DFT results

r²SCAN run on Zn(NO3)2·2H2O [P2_1/c] finished: electronic contribution to the dielectric constant from r2SCAN = 2.52
r²SCAN+rVV10 run on AgCdGaSe3 [Cm] finished: G = 14 GPa, E = 39 GPa
HSE06 run on Ge5Te4Se [I4/mmm] finished: calculated lowest direct bandgap = 0.37 eV, bandgap calculated with spin–orbit coupling (SOC) = 0.24 eV
r²SCAN+rVV10 run on CsNdCdTe3 [Cmcm], (010) face finished: surface formation energy = 0.28 J/m²
r²SCAN run on EuPd3O4 [Pm-3n] finished: maximum local magnetic moment = 6.39 μB, μ_0M_s = 0.76 T, magnitude of the spin polarisation of the Fermi-level density of states = 63 %, energy of the lowest non-ferromagnetic order relative to the ferromagnetic state = 6 meV per magnetic atom
r²SCAN run on Zr4GaN2 [P6_3/mmc] finished: magnetic moment per atom = 0.00 μB per atom
r²SCAN+rVV10 run on 1T-germanium disulphide, (0001) face finished: surface formation energy = 0.15 J/m²
r²SCAN+rVV10 run on Ti3N [R-3c] finished: volume = 13.7 A^3/atom
r²SCAN+rVV10 run on Bi24AuSb7S48 [P1] finished: E_f = -0.37 eV atom⁻¹
r²SCAN+rVV10 run on Ca2Ni7P4 [Pmn2_1] finished: D_calc = 5.99 g/cc, energy relative to the most stable decomposition products = -20 meV/atom, cohesive energy of the solid = 4.88 eV atom⁻¹, DOS(E_F) = 0.55 per eV per atom
r²SCAN+rVV10 run on Ga2BiP [I-42d], interstitial Mg finished: ΔM_tot of the cell on adding one Mg atom = 0.00 μB
r²SCAN run on CaPt2Zn4 [P4_2/mnm] finished: volume = 16.9 A^3/atom
RPBE run on Ni2SbTe2 [P6_3/mmc], (0001) face finished: COOH adsorption energy (RPBE) = 0.86 eV, HCOO adsorption energy (RPBE) = 0.66 eV, DFT-RPBE adsorption energy of COOH relative to that of HCOO = 0.201 eV
r²SCAN run on Nb2CCl2 [P-3m1] finished: E_f = -1.20 eV atom⁻¹
r²SCAN run on ErB2C2 [P4/mbm], (101) face finished: electron work function = 2.95 eV
r²SCAN run on V2CrRe [Fm-3m], (210) face finished: electron work function = 3.96 eV